Task: estimate the r2SCAN result for Fe2HfNi3 [#44].
Answer: average DOS within approximately ±0.4 eV of the Fermi level 0.746 states/eV per atom, spin polarization ratio near the Fermi energy -49.18 %, isotropic shear modulus μ (Hill approximation) 70.39 GPa, modulus of elasticity (Hill average) 186.6 GPa, max. atomic spin moment m_s 2.711 μ_B and energy relative to the composition-weighted average of HfFe5 and HfNi5 in their F-43m forms 57.13 meV per atom

Task: estimate the r2SCAN result for CaP3 [C2/m].
Answer: shortest interatomic distance d_min 2.186 angstrom

Task: estimate the TM result for La2Mg [#69].
Answer: average DOS within approximately ±0.4 eV of the Fermi level 1.202 states/eV per atom

Q: What does HSE06 give for Si substituting for Ga (4-fold site) in SrRh2Ga2 [Cmme] (1 in 12)?
A: The substitution energy is -0.26 eV.

Q: What does PET-OMat-S (machine-learned potential) give for In6Y9Zr [#2] (close pair)?
A: The pair interaction energy E_int (negative values indicate attraction) is -0.193 eV.

Q: What does HSE12s give for a rhodium dopant on a hafnium site (RhHf) in monoclinic hafnia [#14] (1 in 8)?
A: The theoretical widest DOS gap near the Fermi level E_F is 2.557 eV, the theoretical energy gap between occupied and unoccupied states is 2.557 eV, the net spin magnetization integrated over the cell is 1 μ_B and the max. atomic spin moment m_s is 0.585 μ_B.
Experimentally, undoped HfO2 (monoclinic, P21/c) has a band gap of 6.0 eV (approximate).

Task: estimate the PBEsol result for UFe2P2 [I4/mmm].
Answer: average DOS within approximately ±0.4 eV of the Fermi level 1.480 states/eV per atom, spin polarization ratio near the Fermi energy 9.99 % and max. atomic spin moment m_s 0.275 μ_B

Q: What does PBEsol give for NO3Sr2Ta [#63]?
A: The E_form is -2.62 eV per atom.

Q: What does HSE06 give for As3GaIn6P4 [#8]?
A: The theoretical widest DOS gap near the Fermi level E_F is 0.807 eV and the theoretical energy gap between occupied and unoccupied states is 0.807 eV.

Q: What does r2SCAN give for neutral interstitial carbon (C(i)) in Cu7Ir [#225] (32-atom cell)?
A: The average DOS within approximately ±0.4 eV of the Fermi level is 0.351 states/eV per atom.

Task: estimate the PBEsol result for AlCoTi2 [#139].
Answer: average DOS within approximately ±0.4 eV of the Fermi level 1.029 states/eV per atom, spin polarization ratio near the Fermi energy 4.71 % and max. atomic spin moment m_s 0.505 μ_B

Task: estimate the r2SCAN result for La4RuAu [C2/c].
Answer: average DOS within approximately ±0.4 eV of the Fermi level 0.993 states/eV per atom